DFT results

formula, system, theory, combined contribution of all nitrogen atoms to the net spin magnetisation [electrons], combined contribution of all rhodium atoms to the net spin magnetisation [electrons], combined contribution of all silicon atoms to the net spin magnetisation [electrons]
β-silicon nitride, "interstitial Rh (Rh(i)), net charge +2, spin state S = 1/2, defect symmetry ~Ci", PBEsol on HSE06 geometries, 0.30, 0.69, 0.01